DFT results

According to GGA-PBE, TlSbTe2 in R-3m has a mass per unit volume of 6.93 g/cc, an energy relative to the most stable decomposition products of -35 meV/atom and an atomisation energy per atom of 2.61 eV/atom. Experimentally, it has a density of 7.34 g/cm³ (X-ray density).
According to r2SCAN+rVV10, Bi$_{2}$Se$_{3}$ in Immm has a mass per unit volume of 7.14 g/cc, an energy relative to the most stable decomposition products of 77 meV/atom and an atomisation energy per atom of 3.00 eV/atom. In the lab, Bi2Se3 (R-3m) shows a density of 7500 kg/m³, or 7.5 g/cm³ and a cohesive energy of 2.62 eV per atom (heats of formation).
According to r²SCAN, Li5NiO4 in C2/m has a mass per unit volume of 3.28 g/cc, an energy relative to the most stable decomposition products of 74 meV/atom and an atomisation energy per atom of 4.13 eV/atom.
At the GGA-PBE level, CsLuSe$_{2}$ in P6$_{3}$/mmc shows a mass per unit volume of 6.09 g/cc, an energy relative to the most stable decomposition products of -61 meV/atom and an atomisation energy per atom of 4.20 eV/atom.